First-principles data

r2SCAN predicts that an In atom (with a share of the trapped electrons; neighbours O at 2.17, 2.22, 2.23 and 2.27 Å; nearest metal Ga at 2.73 Å; 1.53 Å from the defect) at an O vacancy (charge 0; the missing O was bonded to 2 In and 1 Ga; nearest metals In at 1.5 Å, Ga at 1.7 Å, In at 2.5 Å, Zn at 3.2 Å and In at 3.5 Å) in amorphous InGaZnO4 of low density (5.53 g/cm³) (remark: a learned potential made the glass) has a gain of s electrons in the atom's sphere (relative to the same atom without the defect) of 0.10.